First-principles data

PBEsol predicts that Ga6Hg3AgBa2 in P-6m2 has a crystal density of 8.566 g/cm3, an average nearest-neighbour interatomic distance of 2.899 Å, a unit cell dimension a of 5.877 Å, a unit-cell parameter c of 9.090 Å, a mean interatomic distance between silver and its 6 nearest neighbouring atoms of 2.777 Å and a mean interatomic distance between mercury and its 6 nearest neighbouring atoms of 2.856 Å.
MS2 gives a (11-20) film of LiBr (about 8 Å thick, with F for the outermost Br) an EA of 1.14 eV.
LDA gives AlInSr3Si2(100) in Imm2 (8.5 Å film) an electron work function of 2.89 eV.
PBEsol gives K5AuO2Te in P4/mmm a ΔE_f of -1.07 eV atom⁻¹.
PBEsol gives Ca6RuO8 in I4/mmm a unit cell dimension a of 6.625 Å and a unit-cell parameter c of 9.369 Å.
PBEsol gives RhV in P2/m a N(E) within ~0.2 eV of E_F of 0.760 states/eV per atom.
r²SCAN predicts that Ru4Rh5 in I4/mmm has a ΔE_f of 0.01 eV atom⁻¹.
r2SCAN+D3(BJ) predicts that S_Pt⁰ in PtVS4 in C2/m (36-atom cell, from the pure elements) has an energy of formation of 2.06 eV.
LDA predicts that Y2MgF8(001) in C2/m (4.3 Å film) has an EA of 2.55 eV.
WC gives Au3Ag3Ga in P63/m a N(E) within ~0.4 eV of E_F of 0.287 states/eV per atom.
PET-OMat-S (machine-learned potential) predicts that In8Sn3 in C2/m (remark: doubtful: it relaxed to a cell whose proportions differ from the given one's by over 8%) has an atomic volume of 27.8 A^3/atom.
r2SCAN+rVV10 gives V_Sc⁰ in ordered Sc0.5In0.25Al0.25N in P4/mmm (32-atom cell) (remark: doubtful: the moment doesn't fit the electron count, so bands are partly filled on this k-mesh) a total spin moment m_s of the cell of 1.72 μ_B and a highest spin moment of any atom of 0.566 μ_B.
LDA gives Pt_Ge⁰ (site 1 of 3) in AgPt3Ca2Ge4 in P-4m2 (30-atom cell) a N(E) within ~0.4 eV of E_F of 0.479 states/eV per atom.
r2SCAN+rVV10 gives a neutral Cd interstitial in CdSnS2 in P4/mmm (32-atom cell, from the pure elements) an energy of formation of 2.20 eV.
PBEsol predicts that ordered GeS0.4Se0.4Te0.2(010) in Cm (7.8 Å film) has an ionization potential of 4.86 eV.
r2SCAN+D3(BJ)-ATM gives V_Ca⁰ in BiAuCa in Cmc21 (24-atom cell, from the pure elements) (remark: doubtful: it includes the strain energy of another functional's geometry) an energy of formation of 2.66 eV.
r2SCAN+SOC predicts that V_S⁰ (next to 1 W and 2 Zr) in ordered ZrW0.5Mo0.5S4 in Pmm2 (24-atom cell, from the pure elements) (remark: doubtful: it includes the strain energy of another functional's geometry) has an energy of formation of 2.34 eV.
HSE06 predicts that W_Sc (next to 3 C) in GaSc3CN in P-3m1 (1 in 18) has a substitution energy E_sub of -2.16 eV.
r2SCAN-L predicts that Pt2PdTi3Ge2Si in Amm2 (remark: doubtful: the average over energy may be far from the value at the Fermi level itself, and can even change the other way) has a N(E) within ~0.4 eV of E_F of 0.656 states/eV per atom.
mBEEF predicts that the (11-20) surface of Ti4C3Bi in R-3m (7.9 Å film) has an electron work function of 3.77 eV.
PBEsol gives Ga3Tl6Zr2Hf in Fmmm a B_0 of 85 GPa.
PBEsol gives MoTiZr2C4 in P-1 a N(E) within ~0.4 eV of E_F of 0.335 states/eV per atom.
PBEsol+DMFT predicts that the (10-10) surface of Fe2Mo in P63/mmc (4.0 Å film) has a largest paramagnetic-state d-shell local moment at long times of 1.917 μ_B, a largest equal-time local magnetic moment of any d shell of 2.443 μ_B and a quasiparticle mass renormalization of 2.773.
r2SCAN+D3(BJ) gives the (001) surface of Sr2Ga3 in Cmcm (10.8 Å film) a N(E) within ~0.2 eV of E_F of 0.559 states/eV per atom.